DFT results

With HSE06, harmonic, we obtain for Sr₂Cu₇O₉ (space group P4₂/mmc) (element: Sr) an rms vibrational amplitude of strontium along a single axis at 298 K with the HSE06 hybrid functional of 0.067 Å.